the gas-phase addition WOF4 + SiCl(CH3)3 → W(Si(CH3)3(O))ClF4 was studied in ωB97X-D3(BJ), where its 298 K reaction entropy at 1 bar equals -154.9 J/(mol K) and its zero-point energy difference (products minus reactants) equals 3.8 kJ mol⁻¹.
Within ωB97X-D3(BJ), the oxidative addition reaction Co(CH2CHCH2)(CO)2 + CH3CH2I → Co(CH2CHCH2)(C2H5)I(CO)2 in the gas phase (remark: the path may end in a higher isomer of the product) is found to have a 298 K reaction entropy at 1 bar of -193.6 J/(mol K) and a zero-point energy difference (products minus reactants) of 8.5 kJ mol⁻¹.
Within ωB97X-D3(BJ), the gas-phase conversion of MoI4 to Mo(NH2NH)I3 via protonolysis by N2H4 with release of HI is found to have a 298 K reaction entropy at 1 bar of 3.4 J/(mol K) and a zero-point energy difference (products minus reactants) of -13.3 kJ mol⁻¹.
Within PBE0-D3(BJ), the gas-phase reaction RhCl(PF3)2 + SiH4 → RhH(PF3)2 + SiH3Cl (remark: not checked against measurements) is found to have an entropy of reaction, ΔS_rxn (T = 298 K, P = 1 bar) of 25 J/(mol K).
the bimolecular gas-phase insertion step GeH2 + WCl5 → W(GeH2Cl)Cl4 was studied in ωB97X-D3(BJ) (remark: the bond is only partly broken in the product), where its 298 K reaction entropy at 1 bar equals -158.2 J/(mol K) and its zero-point energy difference (products minus reactants) equals 15.5 kJ mol⁻¹.
the gas-phase ligand exchange InF3 + Si(CH3)3(N(CH3)2) → In(N(CH3)2)F2 + SiF(CH3)3 was studied in ωB97X-D3(BJ), where its 298 K reaction entropy at 1 bar equals 4.6 J/(mol K) and its zero-point energy difference (products minus reactants) equals -0.5 kJ mol⁻¹.
Within ωB97X-D3(BJ), the gas-phase insertion MoH2(EtCp)2 + SiH2 → MoH(EtCp)2(SiH3) is found to have a 298 K reaction entropy at 1 bar of -171.5 J/(mol K) and a zero-point energy difference (products minus reactants) of 18.3 kJ mol⁻¹.
Within ωB97X-D3(BJ), the gas-phase ligand-exchange reaction CrO2Cl2 + SiH2I2 → CrO2ClI + SiH2ClI is found to have a 298 K reaction entropy at 1 bar of 13.2 J/(mol K) and a zero-point energy difference (products minus reactants) of 0.3 kJ mol⁻¹.
Within ωB97X-D3(BJ), Rh(Me-amd)(CO)2 + PH3 → RhH(Me-amd)(PH2)(CO)2 (oxidative addition, gas phase) (Me-amd: N,N'-dimethylacetamidinate) is found to have a 298 K reaction entropy at 1 bar of -149.3 J/(mol K) and a zero-point energy difference (products minus reactants) of 6.9 kJ mol⁻¹.
Within ωB97X-D3(BJ), the gas-phase oxidative addition CoCp(CO) + GeH4 → CoH(GeH3)Cp(CO) is found to have a 298 K reaction entropy at 1 bar of -161.4 J/(mol K) and a zero-point energy difference (products minus reactants) of 11.6 kJ mol⁻¹.
Within ωB97X-D3(BJ), the gas-phase ligand exchange TaH3I2 + SiH4 → TaH4I + SiH3I is found to have a 298 K reaction entropy at 1 bar of 13.0 J/(mol K) and a zero-point energy difference (products minus reactants) of -3.8 kJ mol⁻¹.
the gas-phase oxidative addition Ru(acac)2(CO) + CH3CH2I → Ru(C2H5)(acac)2I(CO) (acac: acetylacetonate) was studied in ωB97X-D3(BJ) (remark: the path may end in a higher isomer of the product), where its 298 K reaction entropy at 1 bar equals -190.2 J/(mol K) and its zero-point energy difference (products minus reactants) equals 6.0 kJ mol⁻¹.
the gas-phase protolysis HfCl3I + HI → HfCl2I2 + HCl was studied in ωB97X-D3(BJ), where its 298 K reaction entropy at 1 bar equals -2.0 J/(mol K) and its zero-point energy difference (products minus reactants) equals 2.2 kJ mol⁻¹.
the gas-phase reaction [AlMeCl2]2 → 2 AlMeCl2 was studied in PBE0-D3(BJ), where its entropy of reaction, ΔS_rxn (T = 298 K, P = 1 bar) equals 193 J/(mol K).
the gas-phase protolysis Cu(P(CH3)3)Cp + HCOOH → Cu(P(CH3)3)(HCOO) + CpH was studied in ωB97X-D3(BJ), where its 298 K reaction entropy at 1 bar equals 21.2 J/(mol K) and its zero-point energy difference (products minus reactants) equals -1.6 kJ mol⁻¹.
Within ωB97X-D3(BJ), the bimolecular gas-phase insertion step SiHCl + TaF5 → Ta(SiHClF)F4 is found to have a 298 K reaction entropy at 1 bar of -148.3 J/(mol K) and a zero-point energy difference (products minus reactants) of 10.8 kJ mol⁻¹.